Calculated properties

WMoS2Te2 [Cm] was studied in PBE+D3(BJ), where its average interlayer distance d equals 6.392 Å.
The (110) facet of CdO (cadmium oxide) [Fm-3m] (d_slab = 6.6 Å) was studied in BLYP (remark: doubtful), where its E_vac − EF equals 4.91 eV.
Within r²SCAN+D3(BJ), a 2D sheet of BiSbSeTe2 [P2/m] (2L) is found to have an average nearest-neighbor distance of 2.998 Å, a distance between the outermost atomic planes of 17.42 Å and an average interlayer distance d of 10.25 Å.
Within DFT (PBE), the (100) surface of Pt2GeSi [Pmn21] (3.6 Å film) is found to have an E_vac − EF of 4.87 eV.
A neutral vacancy on the Mo sublattice in WMo2TiSe8 [P-6m2] (supercell of 36 atoms) was studied in PBE+D3(BJ), where its mean radial displacement of the defect's first coordination shell (positive outward) equals -0.012 Å and its maximum atomic displacement in the host lattice equals 0.044 Å.
The (001) facet of PdAs2 (palladium diarsenide) [C2/c] (d_slab = 10.6 Å) was studied in DFT (PBE), where its E_vac − EF equals 4.72 eV.
the ScGaZnO4(11-20) surface [R3m] (d_slab = 6.5 Å) was studied in DFT (r2SCAN), where its electron affinity equals 3.11 eV.
Within DFT (PBEsol), the (010) surface of W3Mo [P21/m] (8.9 Å film) is found to have a density of electronic states g(E) within roughly 0.2 eV on either side of the Fermi level of 0.743 states/eV per atom.
Within DFT (PBEsol), the (110) surface of ReSTe [F-43m] (8.8 Å film) is found to have a surface energy γ of 1.25 J/m^2.
Nb substituting for W in WMoS2Se2 [P-3m1] (1 in 6) was studied in r²SCAN+rVV10 (remark: doubtful: it includes the strain energy of another functional's geometry), where its ΔE_sub equals -1.09 eV.
Within AM05, the InCu2Sb(11-20) surface [P-6m2] (d_slab = 12.6 Å) is found to have an E_vac − EF of 4.23 eV.
Within DFT (r2SCAN), Hf2TiSnO8 [P2] (remark: doubtful) is found to have an orientationally averaged effective hole mass (harmonic average) of 4.078 m_0.